Nb4V2Cu3Au [Amm2]
functional: r2SCAN meta-GGA
density ρ: 9.422 g/cm^3
⟨d_NN⟩: 2.665 Å
lattice parameter a: 4.544 Å
length of lattice vector b: 4.547 Å
lattice parameter c: 14.69 Å
average distance from Au to its 14 nearest neighbors: 2.883 Å

ZnAgVO4 [I-4]
functional: r2SCAN meta-GGA
density ρ: 4.530 g/cm^3
⟨d_NN⟩: 1.841 Å
lattice parameter a: 4.960 Å
lattice parameter c: 8.586 Å
mean Zn-site bond distance (CN = 4): 1.935 Å

Zr3Pt2RhZn3 [P-62m]
functional: r2SCAN meta-GGA
density ρ: 10.38 g/cm^3
⟨d_NN⟩: 2.683 Å
lattice parameter a: 7.242 Å
lattice parameter c: 3.391 Å
mean Rh-site bond distance (CN = 9): 2.669 Å

BeZn2S2Te [P3m1]
functional: r2SCAN meta-GGA
density ρ: 4.435 g/cm^3
⟨d_NN⟩: 2.276 Å
lattice parameter a: 3.877 Å
lattice parameter c: 9.535 Å
mean Be-site bond distance (CN = 4): 2.256 Å

BaGa4Si3 [P4/mmm]
functional: r2SCAN meta-GGA
density ρ: 5.093 g/cm^3
⟨d_NN⟩: 2.636 Å
lattice parameter a: 4.775 Å
lattice parameter c: 7.157 Å
Si-site bond distance averaged over the first neighbor shell: 2.640 Å

ordered SrMgSe0.5S1.5 [Pmm2]
functional: r2SCAN meta-GGA
density ρ: 3.441 g/cm^3
⟨d_NN⟩: 2.631 Å
lattice parameter a: 4.059 Å
length of lattice vector b: 4.994 Å
lattice parameter c: 9.501 Å
average distance from Sr to its 7 nearest neighbors: 3.178 Å

CdWN2 [P63/mmc]
functional: r2SCAN meta-GGA
density ρ: 11.77 g/cm^3
⟨d_NN⟩: 2.204 Å
lattice parameter a: 2.970 Å
lattice parameter c: 11.98 Å
mean Cd-site bond distance (CN = 6): 2.444 Å

Pb2HgSn2S5 [R-3m]
functional: r2SCAN meta-GGA
density ρ: 6.839 g/cm^3
⟨d_NN⟩: 2.895 Å
lattice parameter a: 4.135 Å
lattice parameter c: 49.81 Å
mean Hg-site bond distance (CN = 6): 2.830 Å

ordered In0.4Ga0.6As [I-4m2]
functional: r2SCAN meta-GGA
density ρ: 5.410 g/cm^3
⟨d_NN⟩: 2.517 Å
lattice parameter a: 4.126 Å
lattice parameter c: 29.33 Å
mean As-site bond distance (CN = 4): 2.533 Å

Ti3Nb3W2Al4 [I4/mmm]
functional: r2SCAN meta-GGA
density ρ: 7.574 g/cm^3
⟨d_NN⟩: 2.775 Å
lattice parameter a: 4.689 Å
lattice parameter c: 17.91 Å
average distance from Ti to its 8 nearest neighbors: 2.779 Å
average distance from Nb to its 8 nearest neighbors: 2.779 Å

Ni2PtB3 [C2/m]
functional: r2SCAN meta-GGA
density ρ: 9.869 g/cm^3
⟨d_NN⟩: 1.924 Å
lattice parameter a: 4.910 Å
length of lattice vector b: 8.564 Å
lattice parameter c: 5.666 Å
angle β between the conventional lattice vectors a and c: 103.0 degrees

BaMgPd2In2 [P-3m1]
functional: r2SCAN meta-GGA
density ρ: 6.757 g/cm^3
⟨d_NN⟩: 2.916 Å
lattice parameter a: 4.689 Å
lattice parameter c: 7.797 Å
mean In-site bond distance (CN = 7): 2.872 Å